compound & case & method & remark & core-level O 1s binding-energy shift (relative to O bonded to 2 H in gaseous H2O, after adding the adsorbate-free surface's work function) [eV] \\
\hline
clean RuAl(110) & O atom (bonded to O, and to Ru of the surface; one of 2 alike) of intact adsorbed O2, surface concentration Γ = 1.00 nm⁻² & PBEsol ΔSCF on r2SCAN+rVV10 geometries & not checked against measurements; at best metastable, as a reacted form is lower & -3.95 \\